Compound	Symmetry	System	Method	Remark	Result
Cd1 O5 Zn4	Imm2	arsenic dopant on an oxygen site (next to 2 Cd and 2 Zn), 1/15 substitution	r2SCAN+D3(BJ)-ATM	-	net magnetic moment of the simulation cell (spin only) 1 μB; maximum spin magnetic moment on a single atom 0.321 μB
Fe4 La1 O12 Sr3	Im-3m	neutral oxygen vacancy defect, 40 atoms/cell	PBEsol	doubtful	net magnetic moment of the simulation cell (spin only) 26.15 μB
Sr2OsO6	P-3	neutral O vacancy, 27-atom cell	PBEsol+SOC	doubtful: the moment doesn't fit the electron count, so bands are partly filled on this k-mesh	net magnetic moment of the simulation cell (spin only) 0.913 μB; maximum spin magnetic moment on a single atom 0.297 μB; magnitude of the largest atomic orbital magnetic moment 0.043 μB
Ni4 O8 Zn1	R-3m	neutral zinc-on-nickel antisite defect (site 2 of 2), 26 atoms/cell	HSE12	not the ground state	net magnetic moment of the simulation cell (spin only) 3.987 μB; maximum spin magnetic moment on a single atom 1.755 μB
caesium calcium iodide	R-3c	neutral iodine vacancy defect, 30 atoms/cell	TM	-	net magnetic moment of the simulation cell (spin only) 1 μB; maximum spin magnetic moment on a single atom 0.045 μB
Sc2FeS4	I41/amd	neutral Sc vacancy, 28-atom cell	HSEsol	-	net magnetic moment of the simulation cell (spin only) 19 μB
KLaSiS4	P21	Pb substituting for K, 1 in 4	r2SCAN+rVV10	-	net magnetic moment of the simulation cell (spin only) 1 μB; maximum spin magnetic moment on a single atom 0.243 μB
pyrite-type SnO2	Pa-3	Mo substituting for Sn, 6.25% Mo	BEEF-vdW	doubtful: the moment doesn't fit the electron count, so bands are partly filled on this k-mesh	net magnetic moment of the simulation cell (spin only) 1.038 μB; maximum spin magnetic moment on a single atom 0.890 μB
Be1 Te2 Zn1	Pmc21	neutral zinc-on-tellurium antisite defect (site 1 of 2), 32 atoms/cell	r2SCAN+rVV10	-	net magnetic moment of the simulation cell (spin only) 2 μB
Mg1 O10 P2 Sb2	P1	carbon dopant on a phosphorus site (site 1 of 2), 1/6 substitution	PBEsol	doubtful: it relaxed to a cell whose proportions differ from the given one's by over 8%	net magnetic moment of the simulation cell (spin only) 1 μB; maximum spin magnetic moment on a single atom 0.153 μB
Ba1 Ca1 Li2 P2	P-3m1	neutral phosphorus vacancy defect, 54 atoms/cell	DD-r2SCANH	doubtful	net magnetic moment of the simulation cell (spin only) 1 μB
Hf1 O10 Sc4 Ti1	Cm	neutral titanium-on-scandium antisite defect (site 2 of 4), 48 atoms/cell	r2SCAN	-	net magnetic moment of the simulation cell (spin only) 1 μB; maximum spin magnetic moment on a single atom 0.464 μB
Hf2 S1 Se5 Sn1	P3m1	neutral selenium vacancy defect (site 2 of 5), 36 atoms/cell	TASK	doubtful: the moment doesn't fit the electron count, so bands are partly filled on this k-mesh	net magnetic moment of the simulation cell (spin only) 1.849 μB; maximum spin magnetic moment on a single atom 0.334 μB
Ag2HgI4	I-4	neutral Hg-on-Ag antisite (site 1 of 2), 35-atom cell	PBEsol	doubtful	net magnetic moment of the simulation cell (spin only) 0.250 μB; maximum spin magnetic moment on a single atom 0.070 μB
La3 O6 Sc1	Cmc21	hydrogen dopant on an oxygen site (site 1 of 4), 1/24 substitution	RS-DDH	-	net magnetic moment of the simulation cell (spin only) 1 μB; maximum spin magnetic moment on a single atom 0.142 μB
hexagonal digallium trisulfide	P61	carbon dopant on a sulfur site (site 3 of 3), 1/18 substitution	PBEsol	-	net magnetic moment of the simulation cell (spin only) 2 μB; maximum spin magnetic moment on a single atom 1.037 μB